PBEsol on HSE06 geometries predicts that the hafnium–beryllium complex (Hf(Al)–Be(Al)) in wurtzite aluminium nitride (P6_3mc, hexagonal) (charge -1, spin 1/2, about C1 symmetry, nucleus: Al with 4 N at 1.88 to 1.92 Å, 3.0 Å from the atom with the most spin) has a ²⁷Al quadrupolar coupling constant of -1.93 MHz and a spin density integrated over the atom's Voronoi cell of 0.087 electrons.